{"formula": "monoclinic ordered Sn₀.₃Ge₀.₆Si₀.₁", "sg": "Cm, No. 8", "case": "C_Ge (site 2 of 6), 1-in-18 replacement", "xc": "DFT (r2SCAN)", "lattice constant a [Å]": 13.62, "lattice constant b [Å]": 4.140, "lattice constant c [Å]": 10.15, "mean distance from the doped site to its 4 nearest neighbours [Å]": 2.080, "change in volume per atom [%]": -3.877}
{"formula": "trigonal KMnVF₆", "sg": "P312, No. 149", "xc": "DFT (r2SCAN)", "lattice constant a [Å]": 5.470, "lattice constant c [Å]": 5.546, "density [g/cm³]": 2.993, "mean distance to the nearest neighbour [Å]": 2.046, "shortest distance between two atoms [Å]": 1.948}
{"formula": "hexagonal Ti₄GeN₃", "sg": "P6₃/mmc, No. 194", "xc": "DFT (r2SCAN)", "lattice constant a [Å]": 3.008, "lattice constant c [Å]": 22.66}
{"formula": "KCrC4H4O10", "sg": "C2/m", "xc": "DFT-PBEsol", "lattice constant a [Å]": 6.620, "lattice constant b [Å]": 7.091, "lattice constant c [Å]": 10.03}